First-principles data

When trigonal MgRaPH (space group P3m1, #156) (+1% (0001) biaxial strain, out-of-plane dimension fixed) is calculated with r²SCAN, the lowest optical phonon at the zone centre (negative if imaginary) is 115.8 cm⁻¹, the mean electronic relative permittivity is 6.682 and the long-wavelength refractive index (mean over directions) is 2.585.